vdW-DF2 gives O₂ adsorbate on the clean (111) surface of silver (undissociated, 0.87 molecules/nm²) a shortest adsorbate–surface O–Ag distance of 2.44 Å.